1. AuCu2Sn4 [R-3m], (0001) surface, 8.9 Å film: DFT-r2SCAN work function Φ 4.5 eV
2. Ba2AuSe [Pmmn], (001) surface, 9.4 Å film: DFT-PBEsol work function Φ 2.3 eV
3. Ga4Ba3Si2 [C2/m, No. 12], (1 1 0) face, 16.2 Å film: DFT-r2SCAN work function Φ 3.1 eV
4. TaHf2Te6 [C2/m, No. 12], two-dimensional structure, 2 layers: BEEF-vdW work function Φ 4.8 eV
5. HfSeTe [F-43m, No. 216], (0 0 1) face, 10.9 Å film: DFT-PBEsol work function Φ 5.1 eV
6. Al2Sr [P6/mmm, No. 191], (11-20) face, 9.3 Å film: DFT (LDA) work function Φ 3.8 eV
7. Fe4TaHf5 [P4/mmm, No. 123], (1 1 0) face, 8.8 Å film: DFT-PBEsol work function Φ 4.3 eV
8. C40 CrSi2 [P6_222, No. 180], (0001) face, 12.6 Å film: rSCAN work function Φ 4.2 eV [lab value: CrSi2 (C40, P6222): work function 3.9 eV]
9. BiAgMg [F-43m, No. 216], (1 1 0) face, 21.1 Å film: HSEsol work function Φ 4.2 eV
10. AuLiP2 [C2/m, No. 12], (0 1 0) face, 8.0 Å film: DFT (LDA) work function Φ 4.9 eV
11. Ni4Au2Sn7 [C2/m], (001) surface, 8.2 Å film: optPBE-vdW work function Φ 4.8 eV
12. Y4MgTe5 [I4/m, No. 87], (0 0 1) face, 9.1 Å film: DFT-HSE06 work function Φ 2.8 eV
13. RhAg3Zn4 [P4/mmm], (110) surface, 8.6 Å film: DFT-HSE06 work function Φ 4.5 eV
14. SnRu [Pm-3m, No. 221], (1 1 0) face, 9.0 Å film: r²SCAN+SOC (remark: doubtful) work function Φ 4.6 eV
15. IrLaMgSi2 [I-4m2, No. 119], (1 0 0) face, 6.2 Å film: optB86b-vdW work function Φ 3.9 eV
16. TaTi2Ge [P4/mmm, No. 123], (1 1 0) face, 11.7 Å film: MGGAC work function Φ 4.7 eV
17. TaPtAl [F-43m], (110) surface, 10.6 Å film: DFT-r2SCAN work function Φ 4.4 eV
18. Ca3NiIn3Ge2 [P-62m], (10-10) surface, 12.6 Å film: r²SCAN+rVV10 work function Φ 3.3 eV
19. Sn2InAu8 [C2/m, No. 12], (0 0 1) face, 19.3 Å film: DFT-HSE06 (remark: doubtful: the cells may differ in a second way, such as a distortion that only some of them made, so their differences needn't come from the stated change) work function Φ 4.5 eV
20. Sn13Fe2 [P-1, No. 2], (0 0 1) face, 15.7 Å film: DFT-r2SCAN work function Φ 4.4 eV
21. AgAu2RhSc4 [R-3m, No. 166], (11-20) face, 11.8 Å film: HSE03 work function Φ 3.6 eV
22. PdVTe4 [Cm, No. 8], two-dimensional structure, 2 layers: HSE03 (remark: doubtful: this k-mesh is coarse for a metal) work function Φ 4.8 eV
23. TiNi [P2_1/m, No. 11], (0 0 1) face, 13.9 Å film: DFT (LDA) work function Φ 4.1 eV
24. Ti2IrGe2 [C2/m], (001) surface, 8.4 Å film: HISS work function Φ 4.0 eV
25. AlRu4Ti3 [I4/mmm, No. 139], (1 0 0) face, 8.6 Å film: DFT-r2SCAN work function Φ 4.6 eV
26. Zn2Ag6Au, (110) slab, about 11 Å thick (on the ordered crystal's own axes), with Cu for the outermost Ag: DFT-HSE06 (remark: doubtful: the cells may differ in a second way, such as a distortion that only some of them made, so their differences needn't come from the stated change) work function Φ 4.4 eV
27. Ga4PtY [Cmcm, No. 63], (1 1 0) face, 8.1 Å film: DFT-HSE06 work function Φ 3.8 eV
28. SnPd2 [P-62m, No. 189], (10-10) face, 6.4 Å film: DFT-r2SCAN work function Φ 4.6 eV
29. Nb2YB6 [P6/mmm, No. 191], (10-10) face, 14.1 Å film: r²SCAN+SOC work function Φ 5.1 eV
30. Nb6CN2, (10-10) film, about 9 Å thick (on the ordered crystal's own axes): DFT-r2SCAN work function Φ 3.6 eV
31. Ni6BSn2 [Fm-3m, No. 225], (1 1 1) face, 4.3 Å film: r²SCAN+rVV10 work function Φ 4.8 eV
32. NiNb2Ge2 [C2/m, No. 12], (1 0 0) face, 12.8 Å film: DFT-PBEsol work function Φ 4.2 eV